Q: What does GGA-PBEsol give for rock-salt NbC in Fm-3m?
A: The E_form is -0.64 eV/atom.
Measurements on it find a formation enthalpy of -138.9 kJ/mol (298 K).